First-principles data

compound; symmetry; case; theory; remark; result; observed
CuAg8; -; (001)-oriented film, roughly 11 Å in thickness, corresponding to a {311} face of the cubic parent; MS-B86bl; -; WF 4.07 eV; -
Al12NiCo; P-1; -; BLYP; doubtful: it includes the strain energy of another functional's geometry; mixing energy relative to NiAl6 and CoAl6 in the C2/m structure -0.772 meV per atom; -
Pd4Si; Fdd2; Sn substituting for Si, 1 in 6; TM; doubtful: it includes the strain energy of another functional's geometry; substitution energy E_sub 0.21 eV; -
wurtzite AlN; P63mc; Li substituting for Al, 1 in 36; HSE; -; "calculated maximum gap around the Fermi energy 4.056 eV; calculated energy gap between occupied and unoccupied states 0.000 eV; net spin magnetic moment per cell 2 Bohr magnetons; maximum local spin moment 0.453 Bohr magnetons"; undoped AlN (wurtzite, P63mc): band gap 6.0 eV (300 K)
Mn3NbTi2; P4/mmm; -; r²SCAN; doubtful; "electronic DOS in a window of about ±0.4 eV centered on the Fermi energy 0.689 states/eV per atom; spin polarisation in the vicinity of the Fermi level -49.17 %; maximum local spin moment 2.907 Bohr magnetons"; -
SrAg2Bi2; P4/nmm; (100) surface, 9.5 Å film; LDA; -; WF 3.86 eV; -
K4H3F; Pm-3m; substitutional S impurity at the F site (SF), site fraction 1/4; WC; -; "net spin magnetic moment per cell 1 Bohr magnetons; maximum local spin moment 0.519 Bohr magnetons"; -
WTa7; P-4m2; -; revTPSS; -; electronic DOS in a window of about ±0.4 eV centered on the Fermi energy 1.036 states/eV per atom; -